First-principles data

PBEsol predicts that V4TiC5 [R-3m] (biaxial ε∥ = -1%, (0001) plane) has a calculated bandgap of 0.00 eV.